unmodified cobalt (0001), ordered monolayer of the carboxylic acid C13H10O2 (R-COOH → RCOO* + ½ H2, R = biphenyl-4-yl), 4.76 molecules/nm², 2 per cell by rev-vdW-DF2 (remark: not checked against measurements) => reaction energy per molecule relative to the uncoated surface and gas-phase molecules (negative = favorable) -1.72 eV, grafting energy per unit area from the vapour onto the ungrafted surface (negative = favourable) -8.2 eV/nm², surface work function prior to functionalisation 5.23 eV